DFT results

## ScRhPtAu [Pmmm]
PBEsol+DMFT results
largest long-lived d-shell local moment in the paramagnetic state: 0.150 μ_B
maximum equal-time d-shell moment: 1.189 μ_B
ratio of the quasiparticle effective mass to the band mass: 1.123

## monoclinic Al3InAsSb3 [Cm]
GGA-PBEsol results
remark: doubtful
static dielectric constant κ: 14.5

## monoclinic Sn4S2SeTe [C2/m]
r²SCAN results
volume: 27.0 Å³/atom

## monoclinic Ag2CO3, +1.5% shear strain between [001] and [010]
r²SCAN results
remark: without LO-TO splitting
top zone-centre optical mode: 1515 cm-1

## hexagonal BeCd2STe2 [P6_3mc]
r²SCAN results
D_calc: 5.230 g/cm3
average nearest-neighbor distance: 2.477 Å
unit-cell parameter a: 4.247 Å
cell parameter along the c axis: 21.19 Å
average of the 4 shortest interatomic distances from the Cd site: 2.707 Å

## Br3F [Cmc21], at 6 GPa
r2SCAN+D4 results
volume: 21.6 Å³/atom

## monoclinic RbNaI2O6 [Pm]
SevenNet-0 (machine-learned potential) results
lowest ω_opt(Γ) (< 0 if imaginary): -44.18 cm-1

## orthorhombic MnNi5 [Cmmm]
SOGGA results
calculated E_g: 0.00 eV

## hexagonal CSi3 [P-6m2], +2.25% biaxial strain in the (0001) plane, other dimensions held
GFN1-xTB (tight binding) results
remark: without LO-TO splitting
top zone-centre optical mode: 654 cm-1

## tetragonal CaZnGeH [P4/nmm]
r²SCAN results
DOS within ~0.2 eV of E_F: 0.272 states/eV per atom

## rhombohedral CdAlAsSe [R3m]
SevenNet-0+D3(BJ) (machine-learned potential) results
volume: 25.0 Å³/atom

## rhombohedral Sb2Se2Te [R3m], +1% uniaxial strain along [0001]
DFT-LDA results
calculated E_g: 0.34 eV

## tetragonal ordered W0.5Mo0.5Rh [P4/mmm]
r²SCAN results
remark: without LO-TO splitting
top zone-centre optical mode: 221 cm-1

## rhombohedral MgZn4SeTe4 [R3m], at 1 GPa
HSE results
volume: 28.1 Å³/atom

## tetragonal TaNb2Al [P4/mmm]
GGA-PBEsol results
remark: doubtful
average band velocity magnitude at E_F: 3.282 10⁵ m/s

## rhombohedral ordered Sn0.3Ge0.3Si0.4 [R3m]
PET-OMat-S (machine-learned potential) results
lowest ω_opt(Γ) (< 0 if imaginary): 35.28 cm-1

## tetragonal Ti2AuAg3 [P4mm]
PBEsol+SOC results
calculated E_g: 0.00 eV

## ScMnNiRh [Pmmm]
SevenNet-0 (machine-learned potential) results
volume: 15.0 Å³/atom

## InGa5P4As2 [P3m1]
PET-OMat-S (machine-learned potential) results
formation energy: -0.33 eV per atom

## orthorhombic ScGaTe3 [Cmc2_1]
HSE06+D3(BJ) results
volume: 29.2 Å³/atom

## tetragonal Ca4PdZn [P4/mmm]
GGA-PBEsol results
lowest ω_opt(Γ) (< 0 if imaginary): 45.21 cm-1
ab-plane electron-phonon resistivity at 300 K: 20.34 micro-ohm cm
e-ph resistivity at 300 K (I ∥ c): 12.39 micro-ohm cm
λ_ep: 0.184
conduction-electron mean free path at 300 K: 13.72 nm

## LuBrI2 [P21/m], +0.75% biaxial strain in the (010) plane
r2SCAN0 results
calculated E_g^dir: 4.486 eV

## hexagonal VCu2 [P6/mmm]
r²SCAN results
unit-cell parameter a: 4.149 Å
cell parameter along the c axis: 2.400 Å
D_calc: 8.262 g/cm3
average nearest-neighbor distance: 2.397 Å

## tetragonal CaGa3Al [I4mm], at 8 GPa
HSE results
DOS within ~0.2 eV of E_F: 0.151 states/eV per atom